According to rev-vdW-DF2, Ir(COD)(Cp)(ads) → Ir(cyclo[CH₂CH₂CHCHCH₂CHCHCH])(Cp)(ads) + H(ads) on Ir(100) (cod: 1,5-cyclooctadiene) has a r(C···H) of the scissile bond in the transition structure of 1.42 angstrom, an imaginary frequency of the transition state (magnitude, rigid slab) of 746 cm-1, a net Bader charge of the adsorbate at the transition state of 0.44 e and a change in forward activation energy on including zero-point energy of -0.15 eV.